Computed values

According to HISS, an O vacancy near the interface of amorphous Al2O3 on amorphous SiO2 (4.1 Å into the amorphous Al2O3 from interface 2, at a site bonded to 3 Al, Fermi level at the VBM of amorphous Al2O3, against O2 molecules) (remark: one site in one model; not checked against measurements) has a formation energy for a defect charge of 0 of 6.68 eV.
At the r2SCAN+rVV10 level, an unsupported 12-cation-layer (001) slab cleaved from ferroelectric o-ZrO2 (Pca21) (polar axis c, with 2 H2O taken up on each face and 1 × (H⁺ taken off on the positive face and H⁺ added on the negative face) per 27 Å² cell) (remark: not checked against measurements) shows a surface energy γ (mean of both faces, relative to the crystal and free H2O at 0 K) of -0.19 J/m2, a formation energy relative to monoclinic P21/c bulk and gas-phase H2O at 0 K of 8.3 meV per cation and a polymorph energy of the bulk from which the slab was cut, measured from the monoclinic (P21/c) bulk of 34.8 meV per cation.
According to RPBE, hydrogen at the (10-12)[1-210] symmetric tilt grain boundary in hcp ruthenium (one solute atom per 0.69 nm²) (remark: only its sign in r2SCAN was checked against measurements) has a Rice-Wang embrittlement energy per solute atom, signed negative for embrittlers and positive for cohesion enhancers, solute not redistributed after cleavage of -0.67 eV.
At the a mean-field microkinetic model on r2SCAN+rVV10//rev-vdW-DF2 (worse than guessing on published processes) level, CoAl-on-CoAl(110) thermal ALD (Al/Co-terminated starting surface, Co(CH2CHCH2)(CO)3 pulse, then Al(CH3)2Cl pulse, then H2 pulse) (doses: 10 Pa for 2 s then 100 Pa for 10 s then 100 Pa for 10 s, with 5 s purges) (remark: this model missed its lab check; growth from the precursor alone may be false; the model has no sink for the precursor's carbon, so any that stays limits growth; no sign that the precursor is stable; the slab's lower magnetic state isn't used) shows a highest temperature of the ALD window, scanned from 50 to 400 °C of 225 °C.
According to HSE, the (-111) TB in monoclinic HfO2 (remark: not checked against measurements) has a W_sep (work of separation) of 1.32 J/m2.
According to HSE, Y2CuGe6 (yttrium copper germanide) in Amm2 (r2SCAN structure, axes b < a < c) has an areal ballistic conductance for transport normal to the (001) plane of 0.220 ×10¹⁵ S/m², an areal ballistic conductance for transport normal to the (100) plane of 0.336 ×10¹⁵ S/m², an areal ballistic conductance for transport normal to the (010) plane of 0.350 ×10¹⁵ S/m², an areal ballistic conductance for transport normal to the (110) plane of 0.312 ×10¹⁵ S/m², an areal ballistic conductance for transport normal to the (101) plane of 0.333 ×10¹⁵ S/m² and an areal ballistic conductance for transport normal to the (011) plane of 0.347 ×10¹⁵ S/m².
At the rev-vdW-DF2 level, the surface reaction CH2CHCH2_ads → CH2CHCH_ads + H_ads on single-crystal Rh(111) shows a transition-state C–H bond length for the bond being broken of 1.60 Å, a TS imaginary mode frequency with a frozen slab (absolute value) of 774 cm-1, a net Bader charge on the adsorbate in the activated complex of -0.22 e and a ZPE correction to the forward barrier of -0.16 eV.
At the RPBE on r2SCAN+rVV10 geometries level, the Ta(001)/Pca2_1-Hf0.5Zr0.5O2(001)/Ta(001) junction in short circuit (8 cation planes thick, ordered alloy, bcc Ta strained to fit the film, abrupt single-domain model, polarization counted from cubic fluorite) (remark: the same calculation in r2SCAN+rVV10 missed its lab check; includes any change in the interface's bonding) shows a change in electron Schottky barrier height on polarization reversal (P away from minus toward the electrode) of 0.30 eV.
At the rev-vdW-DF2 level, the surface reaction CH3CH(CH3)OH_ads → CH3C(CH3)OH_ads + H_ads on single-crystal Co(0001) shows a transition-state C–H bond length for the bond being broken of 1.54 Å, a TS imaginary mode frequency with a frozen slab (absolute value) of 915 cm-1, a net Bader charge on the adsorbate in the activated complex of -0.15 e and a ZPE correction to the forward barrier of -0.18 eV.
At the ωB97M-V/SMD//B3LYP-D4 level, the aqueous cleavage of the Si-C bond of Si(OH)3-CH2Cl (a cluster model of a low-k film, as made or after a plasma) by HF (3 further explicit waters, etchant at 1 mol/L, associative path) (remark: this method missed its lab check) shows an electronic energy of the reactant complex relative to the isolated reactants of -35.4 kJ/mol, an electronic energy ΔE of transition state 1 (2 hydrogen transfers and Si–F bond formation) referenced to the free reactants of -1.3 kJ/mol, an electronic energy of the adduct intermediate relative to the separated reactants of -28.1 kJ/mol, a TS2 electronic energy referenced to the free reactants (Si-C bond-breaking step involving 2 H transfers) of 87.6 kJ/mol and an electronic energy of the post-reactive complex measured from the reactants at infinite separation of -153.6 kJ/mol.
According to r²SCAN, substitutional La on the Hf site in the W(001)/orthorhombic Hf0.5Zr0.5O2/W(001) stack (2.4 Å from the electrode's outer plane at interface 1, at a site bonded to 6 O, 7.5×10¹³ per cm²) (remark: one site in one model; includes another atom's leaving its site) has a number of electrons transferred from the defect to the electrode (Bader) of -0.10, a shortest bond length of the La atom, to O of 2.38 Å and a Bader effective charge of the La atom (negative = electrons gained) of 1.93 e.
At the RPBE//rev-vdW-DF2 level, the OH adlayer on the Si-terminated (10-11) surface of hexagonal MoSi2 (1.07 nm² cell) (remark: not checked against measurements) shows a mean reaction energy per adsorbate for forming the adlayer from H2O(g) and H2(g), at 0.9 nm⁻² of -0.69 eV and a mean reaction energy per adsorbate for forming the adlayer from H2O(g) and H2(g), at 9.4 nm⁻² of -0.65 eV.
According to HSE, F on O's site next to P on Si's site in alpha-quartz SiO2 in P3221 (in its lowest form at each charge) (remark: energies and stresses disagree on it; not checked against measurements) has a pressure coefficient of ε(0/-2) − EV of -42 meV/GPa and a d(EC − ET)/dp, 0/-2 level of 147 meV/GPa.
At the r2SCAN+rVV10 level, the reaction Si-O + HF → Si-F + H-O of one molecule with one Si-O bond in a-Hf2Si2O5N2 (at one 1.62 Å bond picked for a low transition state, with the attacked Si bonded to 3 O and 1 N, and the leaving O to 2 Si at an angle of 132° to the bond) (remark: this method missed its lab check on reaction energies; a learned potential made the glass; other bonds change too; the search is unsure in glasses with a metal; the molecule splits at another bond first; the attacked bond doesn't fully break) shows a reaction energy relative to the gas-phase molecule and the pristine glass (negative = exothermic) of -0.93 eV.
According to r²SCAN, a Zn atom (bonded to 5 O; 3.40 Å from the defect) at interstitial H (charge +1; as a hydroxyl; nearest metals Ga at 2.3 Å, Zn at 2.5 Å, In at 2.6 Å, In at 2.9 Å and Ga at 2.9 Å) in amorphous 1:3:6 indium-gallium-zinc oxide (remark: such values missed their lab check; a learned potential made the glass) has a zinc-67 quadrupolar coupling C_Q of 19.0 MHz and an electric-field-gradient (EFG) asymmetry η of 0.69.
According to r²SCAN, O at an interstitial site in amorphous In-Ga-Zn oxide (In:Ga:Zn = 10:1:1 at. ratio) (at a site where it rests at charge 0 as a peroxide ion, with O bonded to Zn at 2.00 Å, In at 2.14 Å, and O bonded to In at 2.17 Å, In at 2.41 Å) (remark: a learned potential made the glass; not checked against measurements, and a related check on crystals missed; a single hole may be bound too weakly; one site in one model; a lower form of another sort isn't counted) has a (0/−) thermodynamic transition level below the conduction band edge of 0.25 eV, a (−/2−) thermodynamic transition level below the conduction band edge of 0.71 eV, a (0/−) thermodynamic transition level above the valence band edge of 0.74 eV and a (−/2−) thermodynamic transition level above the valence band edge of 0.29 eV.
At the r2SCAN+rVV10 level, the reaction SiH3* → SiH2* + H* (decomposition of an adsorbed fragment; the group's H moves to a surface Si atom that is three or more bonds from its site, and its Si atom bonds to a surface Si atom that is two bonds from its site) at the two atoms of one dimer (Si-SiH3 and Si-H) on otherwise clean silicon(001)-2×1 with one phosphorus atom in the nearest like top site not bonded to the site (2.36 nm² cell) (remark: not checked against measurements; a bare dimer is flat rather than buckled in some state) shows an E_rxn of -0.69 eV and a reaction energy for forming the product at the most favourable site found of -0.90 eV.
At the DD-r2SCAN level, F migration by the vacancy mechanism in alpha-Al2O3 in R-3c (path: the lowest for long-range travel, on O's site, paired with a vacancy of O, charge +1) (remark: not checked against measurements) shows an activation energy for migration of 4.92 eV.
According to r2SCAN ΔSCF, an O atom (bonded to 3 Al at 1.72 to 1.82 Å; 2.4 Å from the defect's centre; 3.5 Å into the amorphous Al2O3 from the electrode's outer plane) at an O vacancy (3.9 Å into the amorphous Al2O3 from the electrode's outer plane) in a stack of Mo(110)–amorphous Al2O3–Mo(110) junction with O added at an areal density of 6.2 nm⁻² (remark: atoms' shifts narrowly missed their lab check; one small model of the interface; the stack has a lower, rebuilt form; includes a wider rearrangement of the stack) has an O 1s chemical shift relative to the same atom in the absence of the defect of 0.96 eV.
At the RPBE at r2SCAN's lattice level, N on Ga's site in wurtzite GaN in P63mc (charge +1, C3v symmetry) shows an average distance between the defect N atom and 3 neighboring N atoms of 1.488 Å.
According to r2SCAN+rVV10 on rev-vdW-DF2 geometries, an ordered monolayer of the phosphonic acid C8H19O3P (R-PO(OH)2 → RPO3* + H2, R = octyl) on clean Au(111) (3.43 molecules per nm², 1 per cell) (remark: this kind of calculation missed its lab check; such changes were mostly too negative; without the herringbone reconstruction) has a work function difference (coated minus uncoated) of 0.14 eV.
At the harmonic transition-state theory on optB88-vdW//rev-vdW-DF2 level, the reaction Mo(PhEt)2* → Mo(cyclo[C(CHCH3)CHCHCHCHCH])(PhEt)* + H* on Mo(110) precovered with 9.1 O per nm² (1.75 nm² cell, PhEt: ethylbenzene) (remark: the same calculation in rev-vdW-DF2 missed its lab check on clean surfaces' barriers; includes a transfer of charge that depends on the cell, and is probably overstated) shows a log10 of the forward rate coefficient in s⁻¹ at 200 °C of 3.3, a log10 of the forward rate coefficient in s⁻¹ at 300 °C of 5.0 and a log10 of the forward rate coefficient in s⁻¹ at 400 °C of 6.2.
According to DD-RSH-CAM, Ru_Ge in diamond-cubic Ge in Fd-3m (remark: a further charge may be stable; this method missed its lab check) has an upper limit of the stable charge-state range of 0.00 e and a lowest charge state that is stable of -1 e.
At the r²SCAN level, an O atom (bonded to 3 In; 2.58 Å from the defect) at interstitial H (charge -1; as H on metal; nearest metals In at 1.8 Å, In at 2.0 Å, In at 2.4 Å, In at 3.2 Å and In at 3.6 Å) in amorphous 4:1:1 indium-gallium-zinc oxide (remark: not checked against measurements; a learned potential made the glass; the structure isn't a minimum in HSE06; usually not the lowest form at this charge; includes a lasting rearrangement of the glass; without the cell's charged background, about 0.2 eV higher per unit of positive charge; with the core hole its sign may differ) shows an initial-state O 1s core-level binding energy shift relative to the O average in the defect-free film of -0.22 eV and an initial-state chemical shift of the O 1s XPS binding energy from the same atom's defect-free value of -0.28 eV.